Q: What does r²SCAN ΔSCF give for a Ga atom (neighbours O at 1.81, 1.82 and 1.88 Å; H at 1.66 Å; nearest metal Ga at 3.01 Å; 1.66 Å from the defect) at an O vacancy holding two H (charge +2; as one H on metal and a hydroxyl; the missing O was bonded to 2 In and 1 Ga; nearest metals Ga at 1.9 Å, In at 2.3 Å, In at 2.3 Å, Ga at 3.6 Å and In at 3.7 Å) in amorphous In-Ga oxide (In:Ga = 1:1) (remark: not checked against measurements; a learned potential made the glass; without the cell's charged background, about 0.2 eV higher per unit of positive charge)?
A: The Ga 2p core-level binding energy shift relative to the Ga average in the defect-free film is 0.23 eV.

Task: estimate the PBEsol on HSE06 geometries result for the mean line of the regular O atoms inside the amorphous SiO2 on the channel's upper face in a stack of HfO2/SiO2 gate stack on Si0.75Ge0.25(001) biaxially strained to Si (remark: one small model of the interface; the alloy is an ordered stand-in).
Answer: standard deviation of per-atom O 1s shifts in the initial-state approximation 0.16 eV

Q: What does HSE06-D3(BJ)//r²SCAN+rVV10 give for the etch step (*CH2)(*O)2SiF + HF(g) → (*CH2)(*O)SiF2 + *OH (HF breaking the Si-O back bond; CH2 in place of one of the site's O neighbours) on α-cristobalite SiO2(101) surface with 4.9 single silanols/nm² (computational cell spanning 1.63 nm² in the surface plane)?
A: The calculated HOMO–LUMO gap of the thin slab before the step, including surface states is 7.74 eV, the E_HOMO − E_vac of the slab before reaction is -9.10 eV, the energy of the lowest unoccupied state of the initial slab, referenced to vacuum is -1.35 eV, the calculated gap between the highest occupied and lowest unoccupied levels of the thin slab at the TS, including surface states is 7.48 eV and the calculated bandgap of the thin slab with surface states in the adsorbed-product configuration is 7.60 eV.

Task: estimate the DFT-r2SCAN result for the 14 non-hydroxyl O atoms (those within 4 Å of the defect) at interstitial H (charge +1; as a hydroxyl; nearest metals Ga at 2.5 Å, Ga at 2.5 Å, Ga at 2.7 Å, Ga at 2.8 Å and Ga at 3.1 Å) in amorphous In-Ga oxide (In:Ga = 1:5) (remark: not checked against measurements; a learned potential made the glass; without the cell's charged background, about 0.2 eV higher per unit of positive charge).
Answer: site-averaged initial-state O 1s CLBE shift relative to the same sites without the defect 0.23 eV

Q: What does LAK on r²SCAN geometries give for a Ga atom (bonded to 4 O at 1.81 to 1.89 Å) (the higher in coupling of 2 such) in In-Ga-Zn oxide (amorphous, 1:1:2 metal atomic ratio) (sample 1, generated by quenching, no defect introduced) (remark: such values missed their lab check; a learned potential made the glass)?
A: The quadrupole interaction constant C_Q of the ⁷¹Ga nucleus is 21.3 MHz.

Q: What does PBE0-D3(BJ)/SMD//B3LYP-D4 give for Si–Si bond scission by OH⁻ in water for the silicon model cluster SiH2F–SiH3 (3 extra explicit H2O, [etchant] = 1 M, associative pathway) (remark: this method missed its lab check; the change with temperature is unreliable; rough, as its top isn't a saddle)?
A: The log₁₀(k_TST/s⁻¹) per bond (80 °C, [etchant] = 1 M) is 5.7.

Task: estimate the PBEsol + Kubo-Greenwood result for H atoms dispersed at random in the lattice interstices of NiSi2 in Fm-3m (2.9 defects per 100 lattice sites, static lattice, directionally averaged) (remark: not checked against measurements; over 15% unsure, as the sampled cells differ; the extrapolation to zero broadening is over 20% unsure; unreliable and perhaps mostly an artifact, as the method gives even the perfect crystal a sizable resistivity).
Answer: residual electrical resistivity 3.6 μΩ-cm and specific residual resistivity of the defects ρ_0/c 1.2 μΩ cm per % of sites

Q: What does r²SCAN+rVV10//rev-vdW-DF2 give for SiF(CH3)3 adsorbed on Ir(111) (remark: the same calculation in rev-vdW-DF2 missed its lab check on binding energies)?
A: The Gibbs free energy change on adsorption (harmonic) at 200 °C and 10 Pa is 0.55 eV, the Gibbs free energy change on adsorption (harmonic) at 300 °C and 10 Pa is 0.77 eV and the Gibbs free energy change on adsorption (harmonic) at 400 °C and 10 Pa is 0.98 eV.

Task: estimate the HSE06 on r²SCAN+rVV10 geometries result for P42/nmc-phase ZrO2 whose cation sites are 6.25% Mg and whose O sites are 3.12% vacant, the vacancies compensating the dopant (ε_xx = ε_yy = -2% referred to the polar phase's (001) plane, this phase's own lowest-energy orientation, one SQS realization, Zr30Mg2O62) (remark: not checked against measurements).
Answer: calculated bandgap energy (counting any defect levels) 5.56 eV

Task: estimate the PW6B95-D3(BJ)//ωB97X-D3(BJ) result for the vapor-phase conversion of Rh(CH2CHCH2)(CO) into RhH(CH2CHCH2)Cl(CO) via HCl oxidative addition (remark: the same calculation in ωB97M-V missed its lab check on transition metals' reaction enthalpies).
Answer: enthalpy of reaction at 298 K -91.4 kJ mol⁻¹

Task: estimate the r²SCAN+rVV10 result for initially clean Ge(100)-p(2×2) with buckled dimers after adsorption of 6.3 Cl atoms per nm² (simulation cell with a 1.28 nm² cross-section parallel to the surface).
Answer: mean Bader charge per added chlorine atom bonded to 1 Ge -0.51 e and average Cl-Ge distance for added Cl with 1 bonded Ge neighbors 2.150 Å

Task: estimate the DFT-r2SCAN result for an In atom (bonded to 6 O; 2.92 Å from the defect) at interstitial H (charge +1; as a hydroxyl; nearest metals Zn at 2.6 Å, Zn at 2.6 Å, Zn at 2.7 Å, In at 2.9 Å and Ga at 3.1 Å) in melt-quenched amorphous InGaZnO4 (quench rate 270 K/ps) (remark: not checked against measurements; a learned potential made the glass; without the cell's charged background, about 0.2 eV higher per unit of positive charge; with the core hole its sign may differ).
Answer: In 1s BE shift (initial state only) vs. mean In BE of the defect-free film -0.29 eV and defect-induced initial-state shift in the In 1s binding energy of the same atom 0.08 eV

Task: estimate the DFT-r2SCAN result for a C vacancy in 4H-CSi in P6_3mc (4H, q = -2, C site (4 × Si at 1.89 Å)) (remark: such values missed their lab check).
Answer: mean C 1s BE shift vs. defect-free bulk in the initial-state approximation (3 atoms 3.0 Å from the defect centre, lower-valued of 2 groups at this distance) -1.07 eV, initial-state ΔE_B(C 1s) w.r.t. perfect crystal (avg. of 3 atoms at r = 3.0 Å from defect center, higher-valued of 2 site types at this r) -0.47 eV and initial-state C 1s core-level binding-energy shift relative to the perfect crystal, averaged over 5 atoms 3.2 Å from the defect center -0.93 eV

Q: What does PBEsol on rescaled r²SCAN geometries give for Ar diffusing interstitially in AlRu in Pm-3m (remark: not checked against measurements; the small cell strains the interstitial, raising its energy; the small cell strains the saddle, raising its energy; the barrier differs much at the rougher settings that chose the path)?
A: The migration barrier for 3D diffusion without ZPE correction is 0.12 eV and the ZPE-corrected 3D migration barrier (ZPE from r2SCAN) is 0.11 eV.

Task: estimate the DFT-PBEsol result for interstitial C at the asymmetric 52.2° grain boundary (3 -4 0)/(2 -11 10) (Σ75) in bcc Mo (site ranked 102 of 140 from the most stable by a learned potential, 0.67 solute atoms per nm²) (remark: not checked against measurements).
Answer: segregation energy relative to the most stable bulk Mo site (negative = bound) -0.44 eV

Task: estimate the DLPNO-CCSD(T)/CBS//B3LYP-D4 plus ωB97M-V/SMD solvation result for the aqueous-phase attack of the OH⁻ ion that cleaves the Si–N bond of Si(NH2)2(OH)-NHSiH3 (a cluster representing silicon nitride) (no further explicit waters, etchant at 1 mol/L, associative path) (remark: this method missed its lab check; with so few waters the separated reactants lie too high, so the etchant seems too reactive).
Answer: relative Gibbs energy of the pre-reactive complex (25 °C, separated reactants as zero) -31.9 kJ mol⁻¹, relative Gibbs energy of TS1 (Si-O bond forming and H transfer, 25 °C, separated reactants taken as zero) 32.9 kJ mol⁻¹, free energy ΔG of the reaction intermediate referenced to infinitely separated reactants (adduct, 25 °C) -12.4 kJ mol⁻¹, ΔG‡ of the second TS (Si–N scission with H transfer, 25 °C) measured from the separated reactants 40.6 kJ mol⁻¹ and Gibbs free energy of the product complex relative to the separated reactants at 25 °C -45.5 kJ mol⁻¹

Task: estimate the DFT-HSE06 result for aluminum atom replacing gallium in a free-standing GaS monolayer (remark: the defect holds the carrier little better than the perfect sheet does; such values missed their lab check).
Answer: trap level E_t − E_v (+2/+1) -0.53 eV, trap depth E_c − E_t (+2/+1) 3.77 eV, (+2/+1) charge transition level relative to the vacuum level -7.30 eV, trap level E_t − E_v (+1/0) -0.17 eV, trap depth E_c − E_t (+1/0) 3.41 eV and (+1/0) charge transition level relative to the vacuum level -6.95 eV

Task: estimate the ωB97M-V//r²SCAN+rVV10 result for MoCl5 adsorbed on amorphous Si2N2O with 1.7 NH2, 3.4 OH and 3.4 NH per nm² (coverage 0.85 per nm², intact) (remark: not checked against measurements; one small patch, and a learned potential made the glass; the surface is metastable, as it has a lower form; a bond of the surface opens).
Answer: binding energy to the surface (negative if bound) -1.56 eV

Q: What does r²SCAN+rVV10 give for the reaction H(surface) + HBr(g) → Br(surface) + H2(g) on Si(110), H-capped at every top Si atom, with Br in place of 9.6 H per nm² (simulation cell with a 1.25 nm² cross-section parallel to the surface) (remark: this method missed its lab check on metals; a rebuilt layer, which a real surface needn't reach)?
A: The ΔE_r averaged over coverage from 0 to this value is -0.64 eV and the mean reaction energy between 7.2 nm⁻² and this coverage is -0.40 eV.

Q: What does ωB97M-V/SMD//B3LYP-D4 with no outer waters give for aqueous [Zn(C7H6N2)(OH)(H2O)2]⁺ (tetrahedral, singlet, ligand bound by 1 ring N, protonated at ring N; ligand, in any protonation state: benzimidazole)?
A: The Wiberg bond index between Zn and the ring N of the ligand is 0.20, the Zn–OH Wiberg bond index is 0.27 and the WBI(Zn–OH₂) is 0.11.

Task: estimate the DFT-r2SCAN result for the Σ13[-111](431) symmetrical tilt grain boundary in body-centered cubic iron (remark: not checked against measurements; r2SCAN probably overstates its magnetism).
Answer: W_sep (work of separation) 3.92 J m⁻²

Task: estimate the PBEsol on HSE06 geometries result for Si on C's site (charge +1; spin moment 1 μB; 1.2 Å into the 4H-SiC from the interface at the Si face (0001) of 4H-SiC; nearest its centre are Si at 0.0 Å, Si at 2.2 Å and Si at 2.2 Å) in a stack of SiO2 on the polar faces of 4H-SiC (remark: atoms' shifts narrowly missed their lab check; one small model of the interface).
Answer: initial-state Si 2p core-electron binding energy shift (ΔCEBE) induced by the defect on one atom lying 2.2 Å from its centre, the lower in value of 2 classes at that radius -0.02 eV, defect-induced Si 2p core-level binding energy shift (initial-state approximation, single atom at 2.2 Å from the defect centre, higher-valued of 2 groups there) 0.21 eV, initial-state Si 2p core-electron binding energy shift (ΔCEBE) induced by the defect on one atom lying 2.3 Å from its centre, the lower in value of 2 classes at that radius 0.08 eV, defect-induced Si 2p core-level binding energy shift (initial-state approximation, single atom at 2.3 Å from the defect centre, higher-valued of 2 groups there) 0.54 eV, change in initial-state O 1s binding energy caused by the defect at one atom 2.9 Å from its centre 0.77 eV and initial-state ΔBE(C 1s) due to the defect (avg. of 2 atoms, lower ΔBE of 2 site types 3.1 Å from defect center) 0.46 eV

Q: What does CCSD(T)//ωB97X-D3(BJ) give for the gas-phase dissociative electron attachment e⁻ + GaCl(NEtMe) → Ga(NEtMe) + Cl⁻ (remark: not checked against measurements)?
A: The thermochemical threshold E_th(0 K) is -1.09 eV.

Task: estimate the rev-vdW-DF2 result for As in place of one Al atom 5.5 Å below the Al-terminated γ-TiAl(110) surface (indices of the four-atom cell).
Answer: height of As relative to the top atomic plane of the clean surface -5.54 Å, As offset from the lattice site 0.00 Å, d_min(As–Ti) 2.80 Å, d_min(As–Al) 2.81 Å, AIM atomic charge q_As -1.57 e and maximum displacement of the host atoms 0.06 Å

Q: What does DFT-r2SCAN give for Bi on Sn's site in rutile SnO2 in P42/mnm (remark: this charge state isn't settled)?
A: The Bader charge of the Bi atom in charge state +1 is 2.68 e and the Bader charge of the Bi atom in charge state -1 is 2.10 e.

Q: What does DFT-HSE06 give for a Si dangling bond (backed by three Si) near the interface of HfO2/SiO2 on Si(001) (0.6 Å into the Si from interface 1, the upper (001) face of Si against SiO2) (remark: one site in one model; shallow levels aren't counted)?
A: The stable charge state at the Si VBM is 0.00 e and the q at E_F = E_CBM of Si is -1 e.

Task: estimate the PW6B95-D3(BJ)//ωB97X-D3(BJ) result for the gas-phase abstraction reaction of H atoms with SnCl2 to give SnCl and HCl (remark: the same calculation in ωB97M-V missed its lab check on activation energies).
Answer: ΔH‡(298 K) relative to separated reactants on the doublet surface -16.5 kJ mol⁻¹

Q: What does harmonic transition-state theory on RPBE//rev-vdW-DF2 give for SiBr3Cl* → SiBr3* + Cl* on the Si-terminated tetragonal WSi2(112) surface (remark: the reactant is unbound in this method, so this means little)?
A: The base-10 logarithm of the forward reaction rate constant in s⁻¹ at 200 °C is 5.9, the base-10 logarithm of the forward reaction rate constant in s⁻¹ at 300 °C is 7.2 and the base-10 logarithm of the forward reaction rate constant in s⁻¹ at 400 °C is 8.2.

Task: estimate the scalar-relativistic r²SCAN result for the He–Pb pair (neutral atoms, isolated) (lowest electronic state found, relative to the separated-atom limit) (remark: not checked against measurements; lacks spin-orbit coupling, which matters here).
Answer: pair interaction energy at an interatomic distance of 2 Å 0.460 eV, pair interaction energy at an interatomic distance of 2.2 Å 0.185 eV, pair interaction energy at an interatomic distance of 2.4 Å 0.064 eV and pair interaction energy at an interatomic distance of 2.6 Å 0.015 eV

Q: What does RPBE on PBEsol geometries give for O interstitial at the 60° 1/2⟨110⟩ dislocation in Cu in Fm-3m (b = 1/2⟨110⟩, line direction ⟨110⟩, slip plane (111), defect spacing of 7.6 Å along the line) (remark: the same calculation in r2SCAN missed its lab check)?
A: The binding energy to the dislocation (positive = attractive) is 0.52 eV.

Q: What does PBEsol (partly with r²SCAN force constants) + T-matrix and Boltzmann transport give for a Sn substitutional on Si in beta-N4Si3 (defect charge q = 0, n_def = 1 × 10^20 cm^-3, T = 300 K, RTA solution) (remark: the same calculation in r2SCAN missed its lab check; may not be converged in the phonon mesh; this method makes the pure crystal's conductivity far too high)?
A: The phonon frequency at 50% cumulative lattice thermal conductivity is 3.6 THz and the cutoff phonon mean free path for 50% accumulation of κ_lat is 53 nm.

Task: estimate the DFT-r2SCAN result for an O atom (bonded to 2 In and 2 Zn; 3.89 Å from the defect) at an O vacancy (charge +2; the missing O was bonded to 2 In and 1 Ga; nearest metals In at 2.2 Å, Ga at 2.7 Å, Zn at 2.7 Å, In at 2.7 Å and Zn at 3.0 Å) in amorphous In-Ga-Zn oxide (In:Ga:Zn = 2:1:1) (remark: not checked against measurements; a learned potential made the glass; without the cell's charged background, about 0.2 eV higher per unit of positive charge; with the core hole its sign may differ).
Answer: O 1s BE shift (initial state only) vs. mean O BE of the defect-free film -0.19 eV and defect-induced initial-state shift in the O 1s binding energy of the same atom 0.25 eV